Simulation summary

Crystal, Symmetry, Theory, Remark, Result
AlNbPd6, P4/mmm, DFT-r2SCAN, -, reflectivity for light of wavelength 450 nm 63 %; reflectivity for light of wavelength 550 nm 66 %; reflectivity for light of wavelength 633 nm 59 %; reflectivity for light of wavelength 650 nm 59 %
Mg3MnNi8, R3m, DFT-r2SCAN, "metallic, and in good metals electrons carry most of the heat", "Pugh's ratio B/G 1.96; longitudinal sound velocity 6.05 km/s; transverse sound velocity 3.34 km/s; average speed of sound 3.72 km/s; Debye temperature TD 476 K; κph,min 1.3 W/m-K"
BaGeLi2S2Se2, C2, DFT-r2SCAN, -, electron effective mass at 3° from the normal to the bc plane 0.38 m0; electron effective mass at 3° from the c axis 0.48 m0; me*[010] 0.49 m0
Na2LaAtO6, R-3, DFT-r2SCAN, -, dNN(At–O) 1.99 Å; dNN(Na–O) 2.37 Å; dNN(La–O) 2.39 Å
Dy2NpN4, Pbam, DFT-r2SCAN, -, formation energy from the elements -1.8 eV atom⁻¹
CuScZn2, Cmcm, DFT-r2SCAN, -, Fermi-level density of states 0.50 per eV per atom
H6Li2MnNa, R3, r²SCAN shifted to the HSE06 gap, -, lowest photon energy with direct absorption coefficient α_dir ≥ 1 μm⁻¹ 2.77 eV; calculated absorption onset relative to the band gap 0.19 eV; lowest photon energy with direct absorption coefficient α_dir ≥ 10 μm⁻¹ 2.85 eV; coefficient of direct absorption for 589 nm light 0.00 per μm; ideal PCE at 0.5 μm absorber thickness (direct transitions only) 6.3 %
Ho2Ni3Si5, Ibam, DFT-r2SCAN, -, imaginary part of the interband dielectric function at 3 eV 16; imaginary part of the interband dielectric function at 5 eV 11
Mg2MnRuAs2, Ibam, DFT-r2SCAN, -, total magnetic moment per atom 0.0 μB per atom
I5MgRb3, I4/mcm, r²SCAN+rVV10, -, energy above hull (E_hull) 5 meV atom⁻¹; cohesive energy 2.84 eV atom⁻¹; volumetric mass density 3.97 g/cc; DFT+SOC formation energy -1.535 eV atom⁻¹
Ag3Cu2Pd7, Fmmm, DFT-r2SCAN, -, "number of electrons in occupied 4d states per Pd atom 9.4; palladium 4d band centre (filled states only, Fermi level at zero) -2.25 eV; number of electrons in occupied 3d states per Cu atom 9.8; copper 3d band centre (filled states only, Fermi level at zero) -1.97 eV; number of electrons in occupied 4d states per Ag atom 9.8; silver 4d band centre (filled states only, Fermi level at zero) -4.40 eV"
Y2MgTe4, C2/m, r²SCAN+rVV10, -, number of electrons in occupied 4d states per Y atom 1.9; number of electrons in occupied 5s states per Te atom 1.8; DOS-weighted average of E − E_VBM over occupied Te 5s states -10.51 eV; number of electrons in occupied 5p states per Te atom 4.8; DOS-weighted average of E − E_VBM over occupied Te 5p states -2.06 eV
GaSb4Te7, P-3m1, r²SCAN+rVV10, -, imaginary part of the interband dielectric function at 0.5 eV 29; imaginary part of the interband dielectric function at 0.75 eV 25; imaginary part of the interband dielectric function at 1 eV 28; imaginary part of the interband dielectric function at 1.25 eV 45; imaginary part of the interband dielectric function at 1.5 eV 48; imaginary part of the interband dielectric function at 2 eV 45
C8H8O4Zn, P-1, r²SCAN+rVV10, -, electron effective mass m* 1.70 m0
HfLa2O5, Pnma, DFT-r2SCAN, -, electron effective mass along the c axis 0.57 m0; me*[010] 0.64 m0; electron effective mass along the a axis 0.67 m0
AsNi2, Cmc21, DFT-r2SCAN, -, partial DOS of Ni 3d states at EF per eV and Ni atom 0.34; partial DOS of As 4s states at EF per eV and As atom 0.038; partial DOS of As 4p states at EF per eV and As atom 0.22